First-principles data

Q: What does PBEsol give for monoclinic Cd₂Zn₆S₆TeSe (space group Pm) (+1% (100) biaxial strain)?
A: The directionally averaged hole effective mass (harmonic mean) is 0.293 m_0, the E_strained − E_unstrained is 1.403 meV/atom and the average in-plane stress (tensile positive) is 1.160 GPa.

Task: estimate the PBE result for monoclinic ordered NaCl₀.₆I₀.₄ (space group C2/m) (+0.5% (001) biaxial strain) (remark: doubtful).
Answer: directionally averaged hole effective mass (harmonic mean) 1.150 m_0

Q: What does rSCAN give for trigonal Al₆P₅As (space group P3m1)?
A: The directionally averaged hole effective mass (harmonic mean) is 0.408 m_0.

Q: What does PBE+D3(BJ) give for trigonal WMoS₂Se₂ (space group P3m1)?
A: The directionally averaged hole effective mass (harmonic mean) is 0.804 m_0.

Q: What does AM05 give for tetragonal MgTiO₃ (space group P4mm) (remark: doubtful)?
A: The directionally averaged hole effective mass (harmonic mean) is 1.384 m_0.

Q: What does LDA give for trigonal Ti₂Si₃C₅ (space group P3m1) (+2.4% [11̄00] uniaxial strain, lateral dimensions fixed) (remark: doubtful)?
A: The directionally averaged hole effective mass (harmonic mean) is 0.696 m_0.

Task: estimate the LDA result for orthorhombic Cd₂ZnF₆ (space group Immm) (at 12 GPa) (remark: doubtful).
Answer: directionally averaged hole effective mass (harmonic mean) 3.599 m_0

Q: What does r2SCAN give for Zn4Te3Se (space group P-43m)?
A: The directionally averaged hole effective mass (harmonic mean) is 0.234 m_0.

Q: What does PBE give for orthorhombic In₂GaAl₄P₇ (space group Imm2) (-0.5% (001) biaxial strain)?
A: The directionally averaged hole effective mass (harmonic mean) is 0.366 m_0, the E_strained − E_unstrained is 0.421 meV/atom and the average in-plane stress (tensile positive) is -0.581 GPa.

Q: What does PBE give for orthorhombic MgCd₂HgSe₄ (space group Pmm2) (+3% [010] uniaxial strain, lateral dimensions fixed)?
A: The directionally averaged hole effective mass (harmonic mean) is 0.163 m_0, the E_strained − E_unstrained is 5.054 meV/atom and the σ (uniaxial, tension positive) is 1.946 GPa.

Task: estimate the revTPSS result for Sc3GaO6 (space group R3) (-3% biaxial strain in the (11-20) plane) (remark: doubtful).
Answer: directionally averaged hole effective mass (harmonic mean) 1.233 m_0

Q: What does r2SCAN give for trigonal ordered Mg₀.₂₅Zn₀.₇₅O (space group P3m1) (under biaxial strain of +1.6% in the (0001) plane, other dimensions fixed)?
A: The directionally averaged hole effective mass (harmonic mean) is 0.748 m_0, the E_strained − E_unstrained is 6.071 meV/atom and the average in-plane stress (tensile positive) is 5.031 GPa.

Q: What does revPBE give for orthorhombic Mg₂SnTiO₆ (space group Pmm2) (remark: doubtful)?
A: The directionally averaged hole effective mass (harmonic mean) is 1.783 m_0.

Task: estimate the PBE+D3(BJ) result for InGa3S4 (space group P3m1).
Answer: directionally averaged hole effective mass (harmonic mean) 0.353 m_0, VRH shear modulus G 20.24 GPa, aggregate Young's modulus Y (VRH) 50.54 GPa, C11 99.45 GPa and C12 29.25 GPa

Task: estimate the vdW-DF-C09 result for InGaAl5As7 (space group Cm) (+2% uniaxial strain along [010]).
Answer: directionally averaged hole effective mass (harmonic mean) 0.172 m_0

Q: What does PBE+D3(BJ) give for monoclinic NbS₂Cl₂ (space group C2/m) (-3.6% [001] uniaxial strain, lateral dimensions fixed)?
A: The directionally averaged hole effective mass (harmonic mean) is 1.919 m_0, the E_strained − E_unstrained is 3.373 meV/atom and the σ (uniaxial, tension positive) is -1.265 GPa.

Task: estimate the r2SCAN result for cubic GeTiO₃ (remark: doubtful).
Answer: directionally averaged hole effective mass (harmonic mean) 1.441 m_0

Task: estimate the PBEsol result for rhombohedral ScInAlGaO₆ (space group R3) (-0.75% (0001) biaxial strain) (remark: doubtful).
Answer: directionally averaged hole effective mass (harmonic mean) 1.838 m_0 and average in-plane stress (tensile positive) -2.999 GPa

Experimentally, unstrained Si (phase not stated) has a hole mass of 0.16 m_e (lowest hole mass).
Task: estimate the SCC-DFTB (tight binding) result for open-framework Si (Si24) (space group Cmcm) (-2.4% uniaxial strain along [010]).
Answer: directionally averaged hole effective mass (harmonic mean) 0.384 m_0, E_strained − E_unstrained 7.282 meV/atom and σ (uniaxial, tension positive) -4.417 GPa

Task: estimate the vdW-DF-C09 result for rhombohedral Pb₃AsPO₈ (space group R3m) (at 8 GPa) (remark: doubtful).
Answer: directionally averaged hole effective mass (harmonic mean) 1.488 m_0

Task: estimate the LDA result for ZnGa2S2Se2 (space group Cmm2).
Answer: directionally averaged hole effective mass (harmonic mean) 0.539 m_0, VRH shear modulus G 32.53 GPa, aggregate Young's modulus Y (VRH) 82.07 GPa, Poisson's ratio (Voigt–Reuss–Hill average) 0.261 and vL (polycrystal) 4.583 km/s

Q: What does PBEsol give for rhombohedral In₂GaAlO₆ (space group R3) (uniaxial strain ∥ [11̄00]: -0.75%) (remark: doubtful)?
A: The directionally averaged hole effective mass (harmonic mean) is 1.632 m_0.

Q: What does r2SCAN give for LaLuO3 (space group P3m1)?
A: The directionally averaged hole effective mass (harmonic mean) is 1.230 m_0, the C11 is 221.3 GPa, the C12 is 152.4 GPa, the C13 is 91.66 GPa and the C33 is 162.9 GPa.

Q: What does LDA give for CdGePb2O4 (space group I4mm)?
A: The directionally averaged hole effective mass (harmonic mean) is 2.107 m_0.

Task: estimate the PBEsol result for tetragonal ordered In₀.₂Sc₀.₈N (space group I4/m).
Answer: directionally averaged hole effective mass (harmonic mean) 0.439 m_0, VRH shear modulus G 142.1 GPa, aggregate Young's modulus Y (VRH) 346.3 GPa, C11 379.7 GPa and C12 113.0 GPa

Q: What does r²SCAN+rVV10 give for orthorhombic Pb₂ZrTiO₆ (space group Amm2) (remark: doubtful)?
A: The directionally averaged hole effective mass (harmonic mean) is 0.613 m_0.

Q: What does GLLB-SC give for tetragonal Ca₆N₂PSb (space group P4/mmm)?
A: The directionally averaged hole effective mass (harmonic mean) is 0.293 m_0.

Q: What does r²SCAN+D3(BJ)-ATM give for tetragonal Ga₂Al₂PAs₃ (space group P4̄m2) (under biaxial strain of +1% in the (001) plane, other dimensions fixed)?
A: The directionally averaged hole effective mass (harmonic mean) is 0.215 m_0.

Q: What does optB88-vdW give for orthorhombic P₂Se₅ (space group Fdd2) (+1.2% (100) biaxial strain) (remark: doubtful: the gap is so narrow that the bands may be inverted)?
A: The directionally averaged hole effective mass (harmonic mean) is 1.054 m_0.

Task: estimate the LDA result for trigonal ordered Sc₀.₅Ga₀.₅N (space group P3m1) (sheared by +3.6% between the [112̄0] and [0001] axes).
Answer: directionally averaged hole effective mass (harmonic mean) 0.927 m_0

Q: What does PBE+D3(BJ) give for monoclinic ordered AlP₀.₇₅As₀.₂₅ (space group Cm)?
A: The directionally averaged hole effective mass (harmonic mean) is 0.323 m_0.

Task: estimate the PBE result for tetragonal ordered Ba₀.₅Ca₀.₅F₂ (space group P4/mmm) (under biaxial strain of +3% in the (001) plane, other dimensions fixed) (remark: doubtful).
Answer: directionally averaged hole effective mass (harmonic mean) 2.745 m_0